First-principles data

tetragonal Pt2AuCu [P4/mmm, no. 123] by r2SCAN -> electron-phonon resistivity at 300 K 6 uOhm cm
BN [P-6m2], -1.5% uniaxial strain along [1-100] by rVV10 -> total energy per atom referenced to zero strain 5.359 meV/atom, longitudinal stress in uniaxial tension (+) or compression (−) -12.67 GPa
triclinic ordered NI0.25Br0.75Cl [P-1, no. 2] by r²SCAN+D3(BJ) (remark: doubtful) -> hole effective mass (harmonic mean over directions) 1.672 m_e
tetragonal SrPtGa3 [I4mm, no. 107], pressurized to 5 GPa by HSE06 -> min. optical phonon freq. at Γ (imag. as negative) 79.20 cm⁻¹